Within r2SCAN, tetragonal NbPd2Cu (P4/mmm) (remark: without LO-TO splitting) is found to have a highest Γ-point phonon frequency of 202 1/cm.
Within r2SCAN, monoclinic LaLuY2O6 (Pm) (+1% [100] uniaxial strain) (remark: without LO-TO splitting) is found to have a highest Γ-point phonon frequency of 585 1/cm.